Calculated properties

| Compound | Theory | BDE(Si–O) [eV] | Energy change on reaction with one fluorine atom [eV] |
|---|---|---|---|
| molecular H(H3C)2Si-OSiF3 | CCSD(T) at the basis limit | 6.322 | -0.542 |
| H2(HO)Si-OH | ωB97M-V (PySCF) | 5.632 | -1.175 |